DFT results

Calculations on the (1 1 0) face of Ga₂CoRu in Fm3̄m (4.1 Å film) with r2SCAN yield an average nearest-neighbor distance of 2.571 Å, a slab thickness d between the centres of the outermost atoms of 2.661 Å and a shortest nearest-neighbor distance of 2.555 Å.
With r2SCAN, we obtain for the (100) surface of Al5P2Sb3 in I-4m2 (6.2 Å film) an average nearest-neighbor distance of 2.484 Å, a slab thickness d between the centres of the outermost atoms of 4.864 Å and a shortest nearest-neighbor distance of 2.358 Å.
Calculations on the (101) surface of Ti3Ru2Pt in P4/mmm (8.8 Å film) with r2SCAN yield an average nearest-neighbor distance of 2.549 Å, a slab thickness d between the centres of the outermost atoms of 7.528 Å and a shortest nearest-neighbor distance of 2.404 Å.
With r2SCAN, we obtain for the (1 1 0) face of Mo₂W₃Nb in Imma (4.0 Å film) an average nearest-neighbor distance of 2.474 Å, a slab thickness d between the centres of the outermost atoms of 2.486 Å and a shortest nearest-neighbor distance of 2.393 Å.
With PBEsol, we obtain for a (010) surface slab of SnIn₅Au₃ (about 14 Å thick ({110} on the underlying cubic axes), with Ag for the outermost In) an average nearest-neighbor distance of 2.762 Å, an out-of-plane distance between the outermost atoms of 11.46 Å and a separation between a replacement atom and the closest atom in the rest of the thin film of 2.739 Å.
Calculations on the (1 1 0) face of NiMo₂W₃ in Amm2 (7.8 Å film) with r2SCAN yield an average nearest-neighbor distance of 2.534 Å, a slab thickness d between the centres of the outermost atoms of 6.205 Å and a shortest nearest-neighbor distance of 2.478 Å.
Calculations on the (0 1 0) face of SnAuSbTe₃ in P2₁/m (8.6 Å film) with PBEsol yield an average nearest-neighbor distance of 2.790 Å, a slab thickness d between the centres of the outermost atoms of 7.033 Å and a shortest nearest-neighbor distance of 2.705 Å.
With PBEsol, we obtain for the (010) surface of Mn2Pt6Ni in Fmmm (11.3 Å film) (remark: not the ground state) an average nearest-neighbor distance of 2.573 Å, a slab thickness d between the centres of the outermost atoms of 9.159 Å and a shortest nearest-neighbor distance of 2.531 Å.
With r2SCAN, we obtain for the (112̄0) face of Al₄RhYGe₂ in R3̄m (6.1 Å film) an average nearest-neighbor distance of 2.545 Å, a slab thickness d between the centres of the outermost atoms of 4.452 Å and a shortest nearest-neighbor distance of 2.431 Å.
Calculations on the (110) surface of Ti8C2N3 in C2/m (10.2 Å film) with r2SCAN yield an average nearest-neighbor distance of 2.044 Å, a slab thickness d between the centres of the outermost atoms of 8.688 Å and a shortest nearest-neighbor distance of 1.976 Å.
With r2SCAN, we obtain for the (0 1 0) face of Pd₃La₃Ge in Imm2 (6.5 Å film) an average nearest-neighbor distance of 2.748 Å, a slab thickness d between the centres of the outermost atoms of 4.691 Å and a shortest nearest-neighbor distance of 2.458 Å.
With HSE06, we obtain for the (101̄1) face of Ac₂S₂Te in P3̄m1 (11.1 Å film) an average nearest-neighbor distance of 2.938 Å, a slab thickness d between the centres of the outermost atoms of 9.676 Å and a shortest nearest-neighbor distance of 2.743 Å.
With r2SCAN, we obtain for the (110) surface of BaAu2Si in I41/amd (3.8 Å film) an average nearest-neighbor distance of 2.598 Å, a slab thickness d between the centres of the outermost atoms of 2.439 Å and a shortest nearest-neighbor distance of 2.389 Å.
Calculations on the (1 0 0) face of LiCl (lithium chloride) in P4₂/mnm (13.1 Å film) with HSE06 yield an average nearest-neighbor distance of 2.306 Å, a slab thickness d between the centres of the outermost atoms of 10.62 Å and a shortest nearest-neighbor distance of 2.233 Å.
With PBEsol, we obtain for the (1 1 0) face of AgNiPt₂ in P4/mmm (7.7 Å film) an average nearest-neighbor distance of 2.592 Å, a slab thickness d between the centres of the outermost atoms of 6.125 Å and a shortest nearest-neighbor distance of 2.512 Å.
With HSE06, we obtain for the (112̄0) face of Mn₂PbCl₆ in P3̄1m (9.7 Å film) an average nearest-neighbor distance of 2.525 Å, a slab thickness d between the centres of the outermost atoms of 8.949 Å and a shortest nearest-neighbor distance of 2.436 Å.
With HSE06, we obtain for the (100) surface of RaSr2F6 in I4/mmm (6.3 Å film) an average nearest-neighbor distance of 2.505 Å, a slab thickness d between the centres of the outermost atoms of 4.278 Å and a shortest nearest-neighbor distance of 2.407 Å.
Calculations on the (101̄0) face of Ag₂RhMg₃ in P3̄m1 (3.9 Å film) with r2SCAN yield an average nearest-neighbor distance of 2.611 Å, a slab thickness d between the centres of the outermost atoms of 3.490 Å and a shortest nearest-neighbor distance of 2.511 Å.
Calculations on the (010) surface of Pb3CdSeTe3 in Cm (4.4 Å film) with HSE06 yield an average nearest-neighbor distance of 2.819 Å, a slab thickness d between the centres of the outermost atoms of 3.142 Å and a shortest nearest-neighbor distance of 2.663 Å.
Calculations on the (112̄0) face of Cd₂Mg₂KAs₃ in R3̄m (6.6 Å film) with HSE06 yield an average nearest-neighbor distance of 2.704 Å, a slab thickness d between the centres of the outermost atoms of 5.026 Å and a shortest nearest-neighbor distance of 2.533 Å.
Calculations on the (1 0 0) face of InCaN in P4/nmm (10.9 Å film) with r2SCAN yield an average nearest-neighbor distance of 2.157 Å, a slab thickness d between the centres of the outermost atoms of 9.642 Å and a shortest nearest-neighbor distance of 2.019 Å.
Calculations on the (1 1 1) face of Se (elemental selenium) in Pm3̄m (12.9 Å film) with r2SCAN yield an average nearest-neighbor distance of 2.713 Å, a slab thickness d between the centres of the outermost atoms of 10.90 Å and a shortest nearest-neighbor distance of 2.674 Å.
Calculations on the (110) surface of Ni3Cu in P4/mmm (5.2 Å film) with r2SCAN yield an average nearest-neighbor distance of 2.423 Å, a slab thickness d between the centres of the outermost atoms of 3.520 Å and a shortest nearest-neighbor distance of 2.402 Å.
With r2SCAN, we obtain for the (112̄0) face of AlTi₄SiN₂ in P6̄m2 (4.4 Å film) an average nearest-neighbor distance of 2.138 Å, a slab thickness d between the centres of the outermost atoms of 2.912 Å and a shortest nearest-neighbor distance of 1.924 Å.
Calculations on the (112̄0) face of Ru₄WTi₃ in R3̄m (10.8 Å film) with r2SCAN yield an average nearest-neighbor distance of 2.579 Å, a slab thickness d between the centres of the outermost atoms of 8.947 Å and a shortest nearest-neighbor distance of 2.468 Å.
Calculations on the (0 0 1) face of Ni₆Pt₅V in Immm (11.3 Å film) with PBEsol yield an average nearest-neighbor distance of 2.509 Å, a slab thickness d between the centres of the outermost atoms of 9.335 Å and a shortest nearest-neighbor distance of 2.417 Å.
Calculations on the (0 1 0) face of Nb₃Ti₃Zr in P2₁/m (11.8 Å film) with r2SCAN yield an average nearest-neighbor distance of 2.684 Å, a slab thickness d between the centres of the outermost atoms of 9.681 Å and a shortest nearest-neighbor distance of 2.522 Å.
Calculations on the (1 0 0) face of ordered PdTe₀.₅SeS₀.₅ in P2₁ (12.2 Å film) with PBEsol yield an average nearest-neighbor distance of 2.379 Å, a slab thickness d between the centres of the outermost atoms of 11.03 Å and a shortest nearest-neighbor distance of 2.237 Å.
Calculations on a (010) surface slab of Cr₂W₃V₃ (about 8 Å thick ({110} on the underlying tetragonal axes), with Ta for the outermost V) with PBEsol yield an average nearest-neighbor distance of 2.537 Å, an out-of-plane distance between the outermost atoms of 6.755 Å and a separation between a replacement atom and the closest atom in the rest of the thin film of 2.605 Å.
With PBEsol, we obtain for the (101̄0) face of Al₂Ir₃Mn in P3̄m1 (3.7 Å film) an average nearest-neighbor distance of 2.458 Å, a slab thickness d between the centres of the outermost atoms of 2.573 Å and a shortest nearest-neighbor distance of 2.399 Å.
Calculations on the (10-10) surface of Ti2InN in P63/mmc (7.9 Å film) with r2SCAN yield an average nearest-neighbor distance of 2.268 Å, a slab thickness d between the centres of the outermost atoms of 7.652 Å and a shortest nearest-neighbor distance of 2.003 Å.
With r2SCAN, we obtain for the (0 1 0) face of Al₂B₃As₃Sb₂ in Imm2 (7.5 Å film) an average nearest-neighbor distance of 2.221 Å, a slab thickness d between the centres of the outermost atoms of 6.857 Å and a shortest nearest-neighbor distance of 2.043 Å.